Calculations on PdGe4O4 [F-43m] with r2SCAN+rVV10 yield a bulk elastic modulus of 44 GPa.

With r²SCAN, we obtain for PdGe2 [Pnnm] a bulk elastic modulus of 113 GPa.

With r2SCAN+D4, we obtain for HTeO3 [Pna2_1] a bulk elastic modulus of 47 GPa.

With r2SCAN+U, we obtain for La3Bi5O12 [P-1] a bulk elastic modulus of 51 GPa.

Calculations on LiAgZnSnTe4 [I-4] with r2SCAN+rVV10 yield a bulk elastic modulus of 37 GPa.

Calculations on CsY2CuTe2Se2 [P3m1] with r2SCAN+rVV10 yield a bulk elastic modulus of 44 GPa.

With r²SCAN, we obtain for Cu11ZnGa4 [Cm] a bulk elastic modulus of 144 GPa.

Calculations on CsNi14Al8P2 [P4/mmm] with r²SCAN yield a bulk elastic modulus of 98 GPa.

Calculations on La9C48O8 [R-3m] with r2SCAN+rVV10 yield a bulk elastic modulus of 109 GPa.

With r2SCAN+D4, we obtain for silicon disulfide (SiS2) [P2_1/c] a bulk elastic modulus of 17 GPa.

Calculations on Ir3BeGa2 [P4mm] with r²SCAN yield a bulk elastic modulus of 258 GPa.

Calculations on molybdenum digermanide (MoGe2) [C2/m] with LDA yield a bulk elastic modulus of 157 GPa.

Calculations on Hf4Mn7Bi4 [P-3m1] with r²SCAN yield a bulk elastic modulus of 42 GPa.

Calculations on RuIrZn6 [Fm-3m] with r²SCAN yield a bulk elastic modulus of 163 GPa.

Calculations on Co2Mn4O11 [P-1] with r2SCAN+U yield a bulk elastic modulus of 215 GPa.

Calculations on Sc3V11C12 [R-3] with r²SCAN yield a bulk elastic modulus of 218 GPa.

With r²SCAN, we obtain for Eu2Hf7N11 [C2/m] a bulk elastic modulus of 199 GPa.

With r²SCAN, we obtain for Sr2Ca2YbC3P2 [Pnma] a bulk elastic modulus of 57 GPa.

Calculations on SrPt2O5 [P4_2/mnm] with r²SCAN yield a bulk elastic modulus of 150 GPa.

With r²SCAN, we obtain for YFe5Sn [P4/nmm] a bulk elastic modulus of 100 GPa.

With r²SCAN, we obtain for MnHfTe [P4/nmm] a bulk elastic modulus of 38 GPa.

Calculations on CsPt4InSn4 [P-6m2] with r2SCAN+rVV10 yield a bulk elastic modulus of 69 GPa.

Calculations on Hf4Zr7TaN12 [C2/m] with r²SCAN yield a bulk elastic modulus of 276 GPa.

Calculations on Ta2Te3O14 [P21/c] with r²SCAN yield a bulk elastic modulus of 120 GPa.